Computed values

[r²SCAN] wurtzite GaN with 25% Sr and 25% Si on the cation sublattice, cell relaxed to zero stress, single Ga₂₄Sr₁₂Si₁₂N₄₈ SQS, all units switched together via the layered hexagonal phase (remark: not checked against measurements): ΔEsw (switching barrier) = 359.8 meV per formula unit, ΔE between final and initial polarization states, E_final − E_initial, with dopants kept on their original sites = 20.6 meV per formula unit, half the switched polarization along c = 119.3 μC/cm²